DFT results

* orthorhombic SrNbO2N (No. 46): r2SCAN mean atomic volume 13.4 Å³ per atom
* CaO2 (Pnma): HSE06 net magnetic moment μ 0.00 Bohr magnetons per atom
* orthorhombic BaPbSn2O6 (No. 44): a calculation of effective masses (r2SCAN on HSE06's structure, without spin-orbit coupling) average effective mass of holes 2.14 m₀, electron DOS mass 0.27 m₀, lightest principal electron mass 0.27 m₀, maximum directional electron effective mass 0.28 m₀, interband spacing to the next-higher band at the electron band edge 4.59 eV, DOS effective mass md* for holes 6.44 m₀
* rhombohedral PtCu2Be3 (No. 166): r2SCAN net magnetic moment μ 0.00 Bohr magnetons per atom